{"compound": "amorphous SiO2 with 4.1 OH/nm²", "system": "reaction O-[C4H12NSi]* + Hf(NO3)4 → O-Hf(NO3)3* + [C4H12NSi]NO3 at a full inhibitor layer of bis(dimethylamino)dimethylsilane (bound by SiMe2(NMe2)2 + H* → SiC4H12N* + C2H7N; 2.1 per nm²), A = 1.45 nm², P = 10 Pa", "method": "transition-state theory on HSE06-D3(BJ)//r²SCAN+rVV10", "remark": "not checked against measurements; one patch of a glass that a learned potential made; the slab has a lower form; with estimated vibrations", "log10 k_fwd (k_fwd in s⁻¹, adsorbed reactant) at 250 °C": -14.4}
{"compound": "InGaZnO4 in a low-density amorphous state at 5.24 g/cm³", "system": "Zn atom (bonded to 4 O; 3.86 Å from the defect) at interstitial H (charge +1; as a hydroxyl; nearest metals Zn at 2.4 Å, Zn at 2.5 Å, In at 2.7 Å, Ga at 3.5 Å and In at 3.6 Å)", "method": "r2SCAN", "remark": "not checked against measurements; a learned potential made the glass; without the cell's charged background, about 0.2 eV higher per unit of positive charge; with the core hole its sign may differ", "Zn 1s BE shift (initial state only) vs. mean Zn BE of the defect-free film [eV]": -0.22, "initial-state Zn 1s core-level binding energy shift relative to the same atom in the defect-free structure [eV]": 0.15}